First-principles data

NbFeSe2 in P21/c, #14, 2D sheet, 2L
functional: r2SCAN+D3(BJ)
net magnetic moment: 0.49 μB/atom

V3Co7 in C2/m, #12, manganese replacing vanadium (Mn_{V}) (next to 12 Co), site fraction 1/9
functional: r2SCAN
remark: doubtful
density of states within about 0.4 eV of the Fermi level: 0.891 states/eV per atom
spin polarisation near the Fermi level: -32.95 %
net spin moment of the cell: 15.38 μB
largest spin moment on one atom: 3.298 μB